With hybrid DFT (HSE06), we obtain for antisite Ga on the As sublattice in cubic GaAs (in its lowest form at each charge) (remark: the spin is unsure) a ΔE^f (q = 0, hydrostatic, ΔV/V_0 = -1.5%) of 58 meV, a ΔE^f (q = 0, hydrostatic, ΔV/V_0 = +1.5%) of -63 meV, a change in defect formation energy at +2% biaxial strain in the (001) plane, most favorable orientation, charge state 0 of -137 meV, a formation enthalpy change of the defect in charge state 0 with uniaxial loading along [110] to -1% strain, preferred orientation of -25 meV and a formation enthalpy change of the defect in charge state 0 with uniaxial loading along [110] to +1% strain, preferred orientation of -49 meV. Calculations on a Hf atom occupying an Al lattice site adjacent to a Si atom occupying an Al lattice site in 2H-AlN (in its lowest form at each charge) with hybrid DFT (HSE06) (remark: not checked against measurements) yield a ΔE^f (q = 0, hydrostatic, ΔV/V_0 = -1.5%) of 156 meV, a ΔE^f (q = 0, hydrostatic, ΔV/V_0 = +1.5%) of -154 meV, a change in defect formation energy at -2% biaxial strain in the (001) plane for charge state 0 of 240 meV, a change in defect formation energy at +2% biaxial strain in the (001) plane for charge state 0 of -315 meV, a formation enthalpy change of the defect in charge state 0 with uniaxial loading along [100] to -1% strain, preferred orientation of 16 meV and a formation enthalpy change of the defect in charge state 0 with uniaxial loading along [100] to +1% strain, preferred orientation of -78 meV. With hybrid DFT (HSE06), we obtain for a N atom occupying an O lattice site adjacent to a Ta atom occupying a Hf lattice site in monoclinic HfO2 (in its lowest form at each charge) (remark: not checked against measurements) a ΔE^f (q = 0, hydrostatic, ΔV/V_0 = -1.5%) of -44 meV, a ΔE^f (q = 0, hydrostatic, ΔV/V_0 = +1.5%) of 49 meV, a change in defect formation energy at -2% biaxial strain in the (001) plane for charge state 0 of -123 meV, a change in defect formation energy at +2% biaxial strain in the (001) plane for charge state 0 of 120 meV, a formation energy change ΔE_form of the defect in charge state 0 (uniaxial stress ∥ [100], -1% strain) of -14 meV and a formation energy change ΔE_form of the defect in charge state 0 (uniaxial stress ∥ [100], +1% strain) of 17 meV. Calculations on Re on Sn's site in rutile SnO2 (space group P42/mnm) (in its lowest form at each charge) with hybrid DFT (HSE06) (remark: the supercell may bias an open shell's anisotropy; not checked against measurements) yield a hydrostatic strain-induced shift in formation energy for charge state q = +2 at ΔV/V = -1.5%, with E_F at the valence band maximum of -93 meV, a hydrostatic strain-induced shift in formation energy for charge state q = +2 at ΔV/V = +1.5%, with E_F at the valence band maximum of 85 meV, a formation energy at -2% (001) biaxial strain relative to the unstrained crystal, charge state +2, Fermi level at the valence band maximum of -237 meV, a formation energy at +2% (001) biaxial strain relative to the unstrained crystal, charge state +2, Fermi level at the valence band maximum of 167 meV, a change in defect formation energy at -1% strain under uniaxial stress along [100], charge state +2, Fermi level at the VBM of -27 meV and a change in defect formation energy at +1% strain under uniaxial stress along [100], charge state +2, Fermi level at the VBM of 18 meV. Calculations on a Ca atom occupying an Al lattice site adjacent to a La atom occupying an Al lattice site in α-Al2O3 (space group R-3c) (in its lowest form at each charge) with hybrid DFT (HSE06) (remark: the supercell may bias an open shell's anisotropy; not checked against measurements) yield a ΔE^f (q = 0, hydrostatic, ΔV/V_0 = -1.5%) of 692 meV, a ΔE^f (q = 0, hydrostatic, ΔV/V_0 = +1.5%) of -680 meV, a change in defect formation energy at -2% biaxial strain in the (001) plane for charge state 0 of 1911 meV, a change in defect formation energy at +2% biaxial strain in the (001) plane for charge state 0 of -1812 meV, a formation enthalpy change of the defect in charge state 0 with uniaxial loading along [100] to -1% strain, preferred orientation of 294 meV and a formation enthalpy change of the defect in charge state 0 with uniaxial loading along [100] to +1% strain, preferred orientation of -376 meV. With hybrid DFT (HSE06), we obtain for S on C's site next to S on C's site in C (space group Fd-3m) (in its lowest form at each charge) a hydrostatic strain-induced shift in formation energy for charge state q = +2 at ΔV/V = -1.5%, with E_F at the valence band maximum of 771 meV, a hydrostatic strain-induced shift in formation energy for charge state q = +2 at ΔV/V = +1.5%, with E_F at the valence band maximum of -753 meV, a ΔE_f at -2% biaxial strain in the (001) plane, lowest-energy defect orientation, q = +2, E_F = E_VBM of 2077 meV, a ΔE_f at +2% biaxial strain in the (001) plane, lowest-energy defect orientation, q = +2, E_F = E_VBM of -1283 meV, a change in defect formation energy at -1% strain under uniaxial stress along [110] for charge state +2, most favorable orientation, Fermi level at the VBM of 513 meV and a change in defect formation energy at +1% strain under uniaxial stress along [110] for charge state +2, most favorable orientation, Fermi level at the VBM of -362 meV. Calculations on a C atom occupying a Si lattice site adjacent to a Hf atom occupying a Si lattice site in alpha-quartz SiO2 (space group P3221) (in its lowest form at each charge) with hybrid DFT (HSE06) (remark: the supercell may bias an open shell's anisotropy; not checked against measurements) yield a hydrostatic strain-induced shift in formation energy for charge state q = +1 at ΔV/V = -1.5%, with E_F at the valence band maximum of 47 meV, a hydrostatic strain-induced shift in formation energy for charge state q = +1 at ΔV/V = +1.5%, with E_F at the valence band maximum of -42 meV, a formation energy at -2% (001) biaxial strain relative to the unstrained crystal, charge state +1, Fermi level at the valence band maximum of 152 meV, a formation energy at +2% (001) biaxial strain relative to the unstrained crystal, charge state +1, Fermi level at the valence band maximum of -176 meV, a change in defect formation energy at -1% strain under uniaxial stress along [100] for charge state +1, most favorable orientation, Fermi level at the VBM of 24 meV and a change in defect formation energy at +1% strain under uniaxial stress along [100] for charge state +1, most favorable orientation, Fermi level at the VBM of -36 meV. Calculations on a Hf atom occupying an In lattice site in zinc-blende InP (in its lowest form at each charge) with hybrid DFT (HSE06) yield a hydrostatic strain-induced shift in formation energy for charge state q = +1 at ΔV/V = -1.5%, with E_F at the valence band maximum of 16 meV, a hydrostatic strain-induced shift in formation energy for charge state q = +1 at ΔV/V = +1.5%, with E_F at the valence band maximum of -14 meV, a formation energy at -2% (001) biaxial strain relative to the unstrained crystal, charge state +1, Fermi level at the valence band maximum of 84 meV, a formation energy at +2% (001) biaxial strain relative to the unstrained crystal, charge state +1, Fermi level at the valence band maximum of 100 meV, a change in defect formation energy at -1% strain under uniaxial stress along [110], charge state +1, Fermi level at the VBM of 54 meV and a change in defect formation energy at +1% strain under uniaxial stress along [110], charge state +1, Fermi level at the VBM of 26 meV. With hybrid DFT (HSE06), we obtain for a substitutional S dopant adjacent to a Ni interstitial in diamond cubic Si (space group Fd-3m) (in its lowest form at each charge) a hydrostatic strain-induced shift in formation energy for charge state q = +1 at ΔV/V = -1.5%, with E_F at the valence band maximum of 61 meV, a hydrostatic strain-induced shift in formation energy for charge state q = +1 at ΔV/V = +1.5%, with E_F at the valence band maximum of -65 meV, a ΔE_f at -2% biaxial strain in the (001) plane, lowest-energy defect orientation, q = +1, E_F = E_VBM of 78 meV, a ΔE_f at +2% biaxial strain in the (001) plane, lowest-energy defect orientation, q = +1, E_F = E_VBM of -29 meV, a change in defect formation energy at -1% strain under uniaxial stress along [110] for charge state +1, most favorable orientation, Fermi level at the VBM of 58 meV and a change in defect formation energy at +1% strain under uniaxial stress along [110] for charge state +1, most favorable orientation, Fermi level at the VBM of -54 meV. Calculations on a Be atom occupying a Si lattice site adjacent to an O interstitial in 4H-SiC (in its lowest form at each charge) with hybrid DFT (HSE06) (remark: not checked against measurements) yield a ΔE^f (q = 0, hydrostatic, ΔV/V_0 = -1.5%) of 101 meV, a ΔE^f (q = 0, hydrostatic, ΔV/V_0 = +1.5%) of -101 meV, a change in defect formation energy at -2% biaxial strain in the (001) plane for charge state 0 of 129 meV, a change in defect formation energy at +2% biaxial strain in the (001) plane for charge state 0 of -152 meV, a formation enthalpy change of the defect in charge state 0 with uniaxial loading along [100] to -1% strain, preferred orientation of -130 meV and a formation enthalpy change of the defect in charge state 0 with uniaxial loading along [100] to +1% strain, preferred orientation of -109 meV.